Calculated properties

HfZr3O8 in I-42m, Nb substituting for Zr (site 1 of 2), 1 in 12 by r2SCAN+D3(BJ) (remark: doubtful: differences from other cells or methods may come from unequal k-meshes, smearings or other settings) → largest local magnetic moment (spin contribution) 0.466 Bohr magnetons
MnSe in R-3m by DFT-LDA → largest local magnetic moment (spin contribution) 4.218 Bohr magnetons